Computed values

Compound, Space group, Case, Functional, Frequency of the lowest Γ-point optical mode (negative values denote imaginary frequencies) [cm^-1]
Cd2Hg3STe4, Cm, -, PET-MAD-S 1.6+D3(BJ) (machine-learned potential), 16.37
delafossite ScCuO2, R-3m, +1.5% biaxial strain in the (11-20) plane, PBEsol, 135.1
GeSi3C3Sn, "Amm2, #38", -, HISS, 100.8
ZnCdH2O2F2, "Pm, #6", -, SevenNet-0 (machine-learned potential), 61.43